Formula & Space group & Case & Functional & Remark & Result \\
\hline
C6H4Br2O2Se & Pc & at 2 GPa & MS-B86bl & doubtful & hole mass (harmonic mean over directions) 4.082 m_e \\
MgBe₂Zn₂S₅ & R3m & -3% biaxial strain in the (10-10) plane & PBEsol & - & hole mass (harmonic mean over directions) 0.517 m_e; energy relative to the unstrained cell 15.88 meV/atom; mean in-plane stress, positive in tension -4.752 GPa \\
Na₂HgSnCl₆ & R3 & - & WC & - & hole mass (harmonic mean over directions) 1.195 m_e \\
Rb₂PtF₆ & P3̄m1 & - & SCAN & doubtful & hole mass (harmonic mean over directions) 5.849 m_e \\
SO₃ & P2₁/c & - & LDA & - & hole mass (harmonic mean over directions) 3.364 m_e \\
ordered Mg₀.₂₅Zn₀.₇₅O & Pmc2₁ & +4.5% shear strain between [010] and [001] & PBEsol & - & hole mass (harmonic mean over directions) 0.756 m_e; energy relative to the unstrained cell 2.869 meV/atom; shear stress 1.723 GPa \\
Cs2InCl5 & P4/mmm & - & PBEsol & doubtful & hole mass (harmonic mean over directions) 1.583 m_e \\
Sn₃As₄ & P4̄3m & at 2 GPa & PBEsol+D3 & - & hole mass (harmonic mean over directions) 0.311 m_e \\